DFT results

1. ordered Hf0.5Zr0.5O2 in Pc, complex of a Ga atom occupying a Hf lattice site and a C atom occupying an O lattice site (Ga(Hf)–C(O)), polar orthorhombic phase, Hf and Zr in alternate (001) planes, charge +1, on the O site with 2 Hf at 2.12 to 2.24 Å and 2 Zr at 2.15 to 2.26 Å, atom: Ga with 4 O at 1.86 to 2.05 Å and 1 C at 1.93 Å, part of the defect: DFT (r2SCAN) ground-state Bader charge of Ga 1.75 e
2. interstitial H near the Si(001)/SiO2 interface, 2.7 Å inside a-SiO2 from interface 1, coordinated by 1 O (q = +1) or 1 Si (q = -1): DFT (r2SCAN) (remark: one site in one model; its depth differs with its charge; the same calculation in HSE06 missed its lab check) effective correlation energy U_eff at charge state 0 -0.80 eV
3. hydroxylated wurtzite ZnO(10-10) slab with surface densities of 3.0 terminal OH, 3.0 bridging OH and 3.0 H2O per nm², surface O atom (bonded to H and Zn, and to Zr of the adsorbate; donating an H bond to O; level with the adsorbate-free surface's top heavy atom) beside the adsorbed product of the step O-H* + Zr(NMe2)4 → O-Zr(NMe2)3* + HNMe2, areal coverage of 0.75 per square nanometer: r2SCAN ΔSCF on r2SCAN+rVV10 geometries (remark: its lab check passed, but had no case like this; the product may have lower forms) O 1s core-level binding energy (CLBE, from the surface's pre-adsorption vacuum level, aligned to one measured peak) 535.46 eV, oxygen 1s core-electron binding energy shift (ΔCEBE) from the same level in the substrate 0.51 eV, initial-state part of BE(O 1s) − BE(substrate O 1s) -0.37 eV, final-state relaxation term in BE(O 1s) − BE(substrate O 1s) 0.88 eV
4. amorphous InGaZnO_x (In/Ga/Zn molar ratio 5/1/3), O atom (bonded to 2 In and 2 Zn at 2.01 to 2.22 Å), defect-free quenched configuration #6: DFT (r2SCAN) (remark: such values missed their lab check; a learned potential made the glass) C_Q(¹⁷O) 2.47 MHz, quadrupole asymmetry parameter η 0.36
5. the aqueous cleavage of the Si-H bond of SiF3-H by NH2O⁻, 3 further explicit waters, etchant at 1 mol/L, associative path: r2SCAN-D4/SMD//B3LYP-D4 (remark: this method missed its lab check) ΔG of the reactant complex vs. separated reactants (25 °C) 32.2 kJ mol⁻¹, Gibbs free energy at 25 °C of adduct intermediate Int1 referenced to the infinitely separated reactants -68.1 kJ mol⁻¹, ΔG of TS2 vs. separated reactants (Si–O formation, 25 °C) -48.5 kJ mol⁻¹, ΔG of the second intermediate vs. separated reactants (adduct, 25 °C) -49.6 kJ mol⁻¹, ΔG(separated reactants → H-transfer TS3) at 25 °C -54.3 kJ mol⁻¹, Gibbs free energy change for forming the third intermediate (adduct) from the isolated reactants at 25 °C -65.1 kJ mol⁻¹
6. pristine Al(111) slab, band of the antisymmetric C-H stretch of CH3 bonded to Si (the lower in wavenumber of 2 such; 4 modes per cell) at the reacting site after the step SiMe3(NMe2) → SiMe3* + NMe2*, cell covering 1.1 square nanometres: rev-vdW-DF2 (remark: such values missed their lab check in r2SCAN+rVV10; the product may have lower forms) intensity-weighted harmonic frequency ΣI_iω_i/ΣI_i 2982 cm⁻¹
7. 4H-SiC in P63mc, complex of an interstitial H atom and an O atom occupying a C lattice site (H(i)–O(C)), k-type C site, M = 0 μB (q = +1), M = 1 μB (q = 0), metastable structure at q = +1: DD-r2SCAN configuration-coordinate difference ΔQ between the q = +1 and q = 0 equilibrium geometries 1.31 amu^½ Å, max. atomic displacement, +1/0 0.27 angstrom
8. near-interface Ga dangling bond backed by three N, SiO2 on the polar faces of Al0.25Ga0.75N, 0.6 Å into the Al0.25Ga0.75N from interface 1, the metal face, (0001), of Al0.25Ga0.75N against SiO2, total charge 0, reaction: Ga-H → bare Ga + H on a nearby anion: RPBE (remark: one path at one site in one model; the end is hardly a minimum; the products have a lower arrangement; no saddle lies above both ends; not checked against measurements) ETS − EFS 0.00 eV
9. amorphous Si2N2O with 1.7 NH2, 3.4 OH and 3.4 NH per nm², etch step (*NH)(*O)SiF2 + H2O(g) → (*NH)SiF2(OH) + *OH (H2O breaking the Si-O back bond; once the site has reacted with 1 HF), at the Si that starts bonded to F at 1.58, F at 1.60, O at 1.62 and N at 1.68 Å, whose 1.62 Å bond breaks, 1.18 nm² cell: r2SCAN+rVV10 (remark: not checked against measurements; one patch of a glass that a learned potential made; one site of one small amorphous model; the surface is metastable, as it has a lower form) reactant adsorption energy (negative if bound) -0.69 eV
10. aqueous species Pb(C6H5O2)(H2O)2⁺, distorted seesaw, singlet, ligand bound by 1 phenolic O and 1 phenolic OH, protonated at coordinated phenolic O; ligand, in any protonation state: catecholate: B3LYP-D4/C-PCM with no outer waters bond length r(O-H) at the H bearing the most positive charge 0.971 angstrom, ZPVE 378.9 kJ mol⁻¹, coordination number of the Pb center 4
11. neutral complex [Fe(NO3)(OH)(H2O)4] in water, octahedral, quintet, ligand bound by 1 O; ligand, in any protonation state: nitrate: B3LYP-D4/C-PCM with no outer waters maximum harmonic frequency ω_max 3836 cm⁻¹
12. amorphous InGaZnO4 with a surface OH density of 6.9 nm⁻², surface O atom (bonded to Zn and Ga, and to Si of the adsorbate; 0.4 Å below the adsorbate-free surface's top heavy atom) beside reacted SiH2(NEt2)2 (turned into C8H23N2Si (with H from the slab, on Ga and O)), areal coverage of 0.43 per square nanometer: PBEsol ΔSCF on r2SCAN+rVV10 geometries (remark: its lab check passed, but had no case like this; one small patch, and a learned potential made the glass; the surface is metastable, as it has a lower form; other products may be lower) O 1s core-level binding energy (CLBE, from the surface's pre-adsorption vacuum level, aligned to one measured peak) 535.89 eV, oxygen 1s core-electron binding energy shift (ΔCEBE) from the same level in the substrate 1.25 eV
13. SiO2 in P42/mnm, rutile-type, [001] uniaxial tension, all other stress components relaxed: HSE06 on r2SCAN geometries (remark: the same calculation in r2SCAN missed its lab check; in r2SCAN an instability sets in before the peak) ideal tensile strength (ITS) estimate at the critical strain from r2SCAN 68.3 GPa
14. H/Si(110) (1 ML, on-top sites), ordered monolayer of the alkene C14H28 (Si-H* + R-CH=CH2 → Si-CH2CH2R*, R = dodecyl): r2SCAN+rVV10 on rev-vdW-DF2 geometries (remark: not checked against measurements; a small difference, which magnifies errors) incremental reaction energy per added molecule (3.19 → 4.79 nm⁻², negative if exothermic) -2.4 eV
15. amorphous Ta2O5 with a surface OH concentration of 4.7 per nm², reaction O-H* + O-Zr(NMe2)3* → (O)2Zr(NMe2)2* + HNMe2 (later ligand exchange; following O-H* + Zr(NMe2)4 → O-Zr(NMe2)3* + HNMe2; the grafted Zr is bonded to two O and one OH of the surface), cell cross-section 1.27 nm² parallel to the surface: HSE06-D3(BJ)//r2SCAN+rVV10 (remark: r2SCAN+rVV10 missed its lab check on barriers; one patch of a glass that a learned potential made; the proton has already passed before the step; the saddle may be that of another motion; the starting fragment isn't quite the equation's) reaction barrier referenced to the starting point of the path 0.47 eV, Ea,rev (from adsorbed products) 0.14 eV, ΔE‡_overall, largest rise from any state to a subsequent one, desorption step included 1.05 eV
16. zinc-blende ZnS(110) surface at a H2S coverage of one per top Zn, with one third of the H2S present as SH + H, reaction S-H* + TiCl4 → S-TiCl3* + HCl (first ligand exchange), cell cross-section 1.22 nm² parallel to the surface: HSE06-D3(BJ)//r2SCAN+rVV10 (remark: not checked against measurements; the reference surface relaxed to a lower form) adsorption energy before reaction (negative if bound) -0.82 eV, reaction energy after desorption of the gaseous product, relative to the separated reactants -0.10 eV, reaction energy from separated reactants to separated products, best site found -0.31 eV, reaction energy ΔE, separated reactants → adsorbed products (before desorption) -0.49 eV, product desorption energy 0.39 eV